Simulation summary

With r²SCAN on HSE06 geometries, we obtain for the H-Y pair (H_i–Y_Zr) in monoclinic ZrO2 (charge -1, spin 1/2, about C1 symmetry, nucleus: Zr with 7 O at 2.14 to 2.26 Å and 1 H at 2.35 Å, with the most spin) (remark: not checked against measurements; this charge is never the stable one; the sign means little, as η is near 1) an e²qQ/h (⁹¹Zr) of 8.16 MHz.
Calculations on the W-Sr pair (W_Hf–Sr_Hf) in ordered Hf0.5Zr0.5O2 in #7 (polar orthorhombic phase, Hf and Zr in alternate (001) planes, charge +1, spin 1/2, about C1 symmetry, nucleus: Zr with 7 O at 2.02 to 2.33 Å, 2.1 Å from the atom with the most spin) with DD-PBE0 on HSE06 geometries (remark: this charge is never the stable one) yield an e²qQ/h (⁹¹Zr) of -18.5 MHz and an integrated spin magnetization in the atom's Voronoi volume of -0.012 electrons.